DFT results

According to r2SCAN+rVV10, TiZrS6 in Pm, no. 6 (600 K) has a frequency below which heat is carried in 100 nm grains (50%) of 74 cm-1 and a frequency below which heat is carried in 100 nm grains (90%) of 167 cm-1.